Simulation summary

formula, space group, system, method, remark, overall reaction energy per removed atom [eV]
bare amorphous Al2O3, -, "reaction Al* + 3 HCl(g) + pyridine(g) → Al vacancy holding 3 H + AlCl3(py)(g) (py = pyridine) at a top Al atom (originally bonded to 3 O), 1.11 nm² cell", rev-vdW-DF2//r²SCAN+rVV10, not checked against measurements; one patch of a glass that a learned potential made, -3.61
HfF4(100) slab, -, "reaction Hf* + 4 F* + 2 CF3COOH(g) → Hf vacancy + HfF2(CF3COO)2(g) + 2 HF(g) at a top Hf atom (originally bonded to 6 F), 1.52 nm^2 surface supercell", rev-vdW-DF2//r²SCAN+rVV10, r2SCAN+rVV10 missed its lab check on which materials etch, 3.20
crystalline LaCl3, P63/m, etch reaction LaCl3(s) + CH3COOH(g) → LaCl2(CH3COO)(g) + HCl(g), rev-vdW-DF2//r²SCAN+rVV10, only r2SCAN+rVV10 has a lab check's verdict, 2.88
beta-ZrF4 (-111), -, "reaction Zr* + 4 F* + Si(CH3)3(OCH3)(g) → Zr vacancy + ZrF3(OCH3)(g) + SiF(CH3)3(g) at a top Zr atom (originally bonded to 6 F), 1.80 nm^2 surface supercell", r²SCAN+rVV10, this method missed its lab check on which materials etch, 2.58
(01-12) GaF3 at the fivefold site, -, "reaction Ga* + 3 F* + 3 Hhfac(g) → Ga vacancy + Ga(hfac)3(g) + 3 HF(g) at a top Ga atom (originally bonded to 5 F), 2.01 nm^2 surface supercell", HSE06-D3(BJ)//r²SCAN+rVV10, r2SCAN+rVV10 missed its lab check on which materials etch, 2.81
α-AlF3(01-12) + 1 AlF3, -, "reaction Al* + 3 F* + 3 HCl(g) → AlCl3(g) + 3 HF(g) at the added Al atom (originally bonded to 5 F), 1.92 nm^2 surface supercell", RPBE//r²SCAN+rVV10, r2SCAN+rVV10 missed its lab check on which materials etch, 2.43
NiCl2(10-14) slab, -, "reaction Ni* + 2 Cl* + Hdmae(g) → Ni vacancy + NiCl(dmae)(g) + HCl(g) (dmae = 2-dimethylaminoethoxide) at a top Ni atom (originally bonded to 5 Cl), 1.44 nm^2 surface supercell", rev-vdW-DF2//r²SCAN+rVV10, r2SCAN+rVV10 missed its lab check on which materials etch, 2.46
bulk YF3, Pnma, etch reaction YF3(s) + NH3(g) → YF3(NH3)(g), r²SCAN+rVV10, -, 3.45